DFT results

At the rMGGAC level, RbBrF2 (P6_3/mmc, no. 194) shows an electron effective mass m* of 1.24 mₑ.

According to HSE06 hybrid DFT, nickel silver germanide (Ni2AgGe) (P4/mmm, no. 123) (remark: doubtful: it relaxed to a cell whose proportions differ from the given one's by over 8%; without LO-TO splitting) has a top zone-centre optical mode of 271 1/cm.

At the MACE-MPA-0+D3(BJ) (machine-learned potential) level, barium strontium tungsten oxide (Ba2SrW2O9) (R-3m, no. 166) shows a V/N of 14.2 Å³ per atom.

At the DFT (PBEsol) level, Cd2Zn5Te7 (R3m) shows an electron effective mass m* of 0.08 mₑ.

At the r2SCAN meta-GGA level, NbRhIr2 intermetallic (P4/mmm, no. 123) (at the lattice parameters of NbRhCo2) shows a density of states within about 0.2 eV of the Fermi energy of 0.317 states/eV per atom, a mean Fermi velocity ⟨vF⟩ of 7.716 10⁵ m/s, an unscreened plasma energy averaged over polarisation directions of 6.642 eV, an intraband plasma energy for polarisation parallel to the basal plane of 6.755 eV, a Drude plasma frequency for light polarized along c of 6.411 eV and a direction-averaged ρλ of 9.725 10⁻¹⁶ Ω m².

According to DFT (PBEsol), Al2CTe (I-42d, no. 122) has a B0 of 94 GPa.

At the DFT (PBEsol) level, Hf4N3O (Cmmm, no. 65) shows a Debye temperature from elastic constants of 446.3 K.

According to r2SCAN meta-GGA, barium strontium lead sulfide (BaSr2Pb3S6) (C2/m, no. 12) has a formation energy from the elements of -1.57 eV per atom.

At the PBEsol+D3 level, Sr2MgO2ClBr (I4mm) shows a formation energy from the elements of -2.89 eV per atom.

At the mBEEF level, CaLaRu2Sn2 (P4mm) (+1.5% biaxial strain in the (001) plane) shows a V/N of 24.9 Å³ per atom.

At the r2SCAN meta-GGA level, potassium lithium bismuth antimonide (K2Li4BiSb) (Pmm2, no. 25) (-1.5% [001] uniaxial strain) shows a minimum optical phonon frequency ω_min at the Γ point (imaginary modes negative) of 63.96 1/cm.

At the r2SCAN meta-GGA level, Ta3Mo4 intermetallic (R3m, no. 160) shows a calculated VBM–CBM gap of 0.00 eV.

At the HISS level, PtRhCu2 (Cmmm) shows a V/N of 13.2 Å³ per atom.

According to r2SCAN meta-GGA, Ca2SnO4 (Imma) has a calculated VBM–CBM gap of 2.70 eV. Experimentally, Ca2SnO4 (Pbam) has a band gap of 5.05 eV.

At the SCAN level, Zr2PtPd intermetallic (Cmmm, no. 65) (remark: doubtful: it includes the strain energy of another functional's geometry) shows a formation energy from the elements of -0.94 eV per atom.

At the r2SCAN+rVV10+SOC level, ordered Sn0.25Ge0.75Se0.25Te0.75 (Pm, no. 6) shows a hole effective mass (harmonic mean over directions) of 0.425 mₑ.

According to HSE06 hybrid DFT, CaScZn4 (Pmmm) (+2% biaxial strain in the (001) plane, other dimensions held) has a calculated VBM–CBM gap of 0.00 eV.

At the DFT (PBEsol) level, ordered LuAl0.5In0.5O3 (P2_1/c, no. 14) (remark: doubtful) shows a hole effective mass (harmonic mean over directions) of 2.544 mₑ.

At the HSE06 hybrid DFT level, Al6P5As (P-4m2, no. 115) (+0.8% [001] uniaxial strain) shows a calculated direct band gap of 2.233 eV.

According to HSE06 hybrid DFT, L12 TiIr3 (Pm-3m) (at 5 GPa) has a calculated VBM–CBM gap of 0.00 eV.

According to r2SCAN+SOC, titanium gallium silicide (TiGaSi) (Cmcm, no. 63) (uniaxial [010] strain of +1.6%, laterally clamped) has a density of states within about 0.2 eV of the Fermi energy of 0.495 states/eV per atom, a strain-induced change in total energy of 2.114 meV/atom and a uniaxial stress (+ tensile, − compressive) of 2.824 GPa.

According to PET-OMAD-S (machine-learned potential), cesium gallium chloride (Cs2GaCl5) (I4mm, no. 107) (remark: without LO-TO splitting) has a top zone-centre optical mode of 338 1/cm.

At the r2SCAN+D3(BJ) level, ordered HgTeSe1.5S0.5 (Cm, no. 8) (biaxially strained by -1.5% in the (001) plane) shows a calculated direct band gap of 0.838 eV.

According to DFT (PBEsol), Ba3CoN2O (P4/mmm) has a V/N of 20.5 Å³ per atom.